Simulation summary

When CsCl₂ (space group I4/mmm) is calculated with MACE-MPA-0 (machine-learned potential), the formation energy per atom is -1.49 eV per atom.

We ran LDA on the (010) surface plane of high-pressure orthorhombic iron tetraphosphide (10.1 Å film) and found that its electron work function is 4.73 eV.

We ran LDA on the (010) surface plane of Si₅CGe₄ (space group Cm) (3.7 Å film) and found that its electron affinity is 4.39 eV.

We ran HSE03 on the (110) surface plane of La₂AsTe (space group P4/mmm) (9.4 Å film) and found that its calculated VBM–CBM gap is 0.00 eV.